Formula  Space group  System  Theory  Remark  log₁₀ ceq (dissolved Br atoms per host atom, T = 100 °C)  log₁₀ ceq (dissolved Br atoms per host atom, T = 400 °C)  log₁₀ ceq (dissolved Br atoms per host atom, T = 800 °C)
Ta2N  P-31m  interstitial Br, under 1 bar each of HBr and H2, if no compound forms  PBEsol on rescaled r²SCAN geometries  not checked against measurements; the lowest interstitial has a host atom off its site, which may take a high barrier to reach; in the undisturbed crystal it would dissolve less, bind to vacancies more strongly and perhaps move faster; the small cell strains the interstitial, raising its energy  -111.6  -64.2  -42.2
RuAl  Pm3̄m  bromine interstitial defect, in equilibrium with HBr and H₂ at 1 bar each, compound phases excluded  RPBE on rescaled r²SCAN geometries  not checked against measurements; the small cell strains the interstitial, raising its energy  -106.6  -61.6  -40.6